Relaxed structures from a DFT study of anatase TiO2 with 1 Zn for Ti and 1 W for Ti in 16 formula units; lowest arrangement found, stress-free

They can include metastable forms, forms that only their symmetry keeps from distorting, and reference structures, such as a clean host or a free molecule. Many lattices were held, and may come from another functional. Learned potentials proposed many of the starting structures, and made any amorphous part.

A crystal, started in the anatase structure (Ti14WZnO32), loosely relaxed in PBEsol with the lattice free:
{"group": "Pm", "cell": {"a": 7.589, "b": 7.538, "c": 9.606, "beta": 90.18}, "sites": [["O", "1a", 0.0019, 0, 0.206], ["O", "1a", 0.2445, 0, 0.4525], ["O", "1a", 0.2503, 0, 0.0426], ["O", "1a", 0.4971, 0, 0.7856], ["O", "1a", 0.5007, 0, 0.2066], ["O", "1a", 0.7491, 0, 0.4553], ["O", "1a", 0.7517, 0, 0.0423], ["O", "1a", 0.9967, 0, 0.7925], ["O", "1b", 0.0076, 0.5, 0.2164], ["O", "1b", 0.2423, 0.5, 0.4547], ["O", "1b", 0.248, 0.5, 0.0532], ["O", "1b", 0.498, 0.5, 0.7683], ["O", "1b", 0.5024, 0.5, 0.2321], ["O", "1b", 0.7514, 0.5, 0.4598], ["O", "1b", 0.76, 0.5, 0.0532], ["O", "1b", 0.9946, 0.5, 0.7933], ["O", "2c", 0.0035, 0.2501, 0.9563], ["O", "2c", 0.246, 0.247, 0.7047], ["O", "2c", 0.2507, 0.2526, 0.2885], ["O", "2c", 0.4963, 0.2479, 0.5365], ["O", "2c", 0.5003, 0.2444, 0.9492], ["O", "2c", 0.7489, 0.2465, 0.7048], ["O", "2c", 0.7533, 0.2497, 0.2922], ["O", "2c", 0.9972, 0.2491, 0.5422], ["Ti", "1a", 0.2563, 0, 0.2427], ["Ti", "1a", 0.5018, 0, 0.9926], ["Ti", "1a", 0.753, 0, 0.248], ["Ti", "1a", 0.9987, 0, 0.0002], ["Ti", "1b", 0.7675, 0.5, 0.2531], ["Ti", "1b", 0.9925, 0.5, 0.9975], ["Ti", "2c", 0.2463, 0.2444, 0.5078], ["Ti", "2c", 0.4995, 0.2528, 0.7509], ["Ti", "2c", 0.7434, 0.2491, 0.4995], ["Ti", "2c", 0.994, 0.2487, 0.7479], ["W", "1b", 0.2666, 0.5, 0.2479], ["Zn", "1b", 0.5111, 0.5, 0.9877]]}

A crystal, started in the anatase structure (Ti14WZnO32), relaxed in PBEsol with the lattice free:
{"group": "Pmm2", "cell": {"a": 7.544, "b": 7.567, "c": 9.629}, "sites": [["O", "1a", 0, 0, 0.0286], ["O", "1a", 0, 0, 0.4782], ["O", "1b", 0, 0.5, 0.0424], ["O", "1b", 0, 0.5, 0.4528], ["O", "1c", 0.5, 0, 0.0435], ["O", "1c", 0.5, 0, 0.4624], ["O", "1d", 0.5, 0.5, 0.0445], ["O", "1d", 0.5, 0.5, 0.4542], ["O", "2e", 0.2532, 0, 0.7123], ["O", "2e", 0.2549, 0, 0.2993], ["O", "2f", 0.2465, 0.5, 0.291], ["O", "2f", 0.2519, 0.5, 0.7069], ["O", "2g", 0, 0.2515, 0.7902], ["O", "2g", 0, 0.2609, 0.2012], ["O", "2h", 0.5, 0.2516, 0.7933], ["O", "2h", 0.5, 0.2517, 0.2072], ["O", "4i", 0.2511, 0.2531, 0.956], ["O", "4i", 0.2518, 0.2515, 0.5447], ["Ti", "1c", 0.5, 0, 0.2573], ["Ti", "1d", 0.5, 0.5, 0.2453], ["Ti", "2e", 0.2457, 0, 0.4962], ["Ti", "2f", 0.2552, 0.5, 0.5094], ["Ti", "2g", 0, 0.2404, 0.991], ["Ti", "2h", 0.5, 0.247, 0.0015], ["Ti", "4i", 0.2527, 0.2456, 0.7492], ["W", "1b", 0, 0.5, 0.246], ["Zn", "1a", 0, 0, 0.2509]]}

A crystal, started in the anatase structure (Ti14WZnO32), relaxed in r2SCAN+rVV10 with the lattice free:
{"group": "Pmm2", "cell": {"a": 7.556, "b": 7.577, "c": 9.591}, "sites": [["O", "1a", 0, 0, 0.0284], ["O", "1a", 0, 0, 0.4781], ["O", "1b", 0, 0.5, 0.0419], ["O", "1b", 0, 0.5, 0.4533], ["O", "1c", 0.5, 0, 0.0428], ["O", "1c", 0.5, 0, 0.4629], ["O", "1d", 0.5, 0.5, 0.0439], ["O", "1d", 0.5, 0.5, 0.4549], ["O", "2e", 0.2532, 0, 0.7128], ["O", "2e", 0.255, 0, 0.2983], ["O", "2f", 0.2462, 0.5, 0.2903], ["O", "2f", 0.2518, 0.5, 0.7074], ["O", "2g", 0, 0.2514, 0.7899], ["O", "2g", 0, 0.2613, 0.2024], ["O", "2h", 0.5, 0.2517, 0.7927], ["O", "2h", 0.5, 0.2518, 0.2079], ["O", "4i", 0.251, 0.2528, 0.9568], ["O", "4i", 0.2515, 0.2515, 0.5439], ["Ti", "1c", 0.5, 0, 0.2573], ["Ti", "1d", 0.5, 0.5, 0.2454], ["Ti", "2e", 0.2454, 0, 0.4955], ["Ti", "2f", 0.2551, 0.5, 0.5093], ["Ti", "2g", 0, 0.2402, 0.9916], ["Ti", "2h", 0.5, 0.2469, 0.0014], ["Ti", "4i", 0.2526, 0.2455, 0.7492], ["W", "1b", 0, 0.5, 0.2461], ["Zn", "1a", 0, 0, 0.2509]]}

A crystal, started in the anatase structure (Ti14WZnO32), relaxed in LDA with the lattice free:
{"group": "Pmm2", "cell": {"a": 7.488, "b": 7.507, "c": 9.539}, "sites": [["O", "1a", 0, 0, 0.0286], ["O", "1a", 0, 0, 0.4778], ["O", "1b", 0, 0.5, 0.042], ["O", "1b", 0, 0.5, 0.4538], ["O", "1c", 0.5, 0, 0.0432], ["O", "1c", 0.5, 0, 0.4624], ["O", "1d", 0.5, 0.5, 0.044], ["O", "1d", 0.5, 0.5, 0.4548], ["O", "2e", 0.2532, 0, 0.7121], ["O", "2e", 0.2545, 0, 0.2982], ["O", "2f", 0.2471, 0.5, 0.2915], ["O", "2f", 0.2519, 0.5, 0.7077], ["O", "2g", 0, 0.2514, 0.7896], ["O", "2g", 0, 0.2598, 0.2016], ["O", "2h", 0.5, 0.2514, 0.793], ["O", "2h", 0.5, 0.2518, 0.2076], ["O", "4i", 0.251, 0.2536, 0.9564], ["O", "4i", 0.2518, 0.2515, 0.5442], ["Ti", "1c", 0.5, 0, 0.2566], ["Ti", "1d", 0.5, 0.5, 0.2459], ["Ti", "2e", 0.2459, 0, 0.4962], ["Ti", "2f", 0.2552, 0.5, 0.5093], ["Ti", "2g", 0, 0.2406, 0.9912], ["Ti", "2h", 0.5, 0.2474, 0.0013], ["Ti", "4i", 0.2525, 0.2459, 0.7492], ["W", "1b", 0, 0.5, 0.2464], ["Zn", "1a", 0, 0, 0.2509]]}
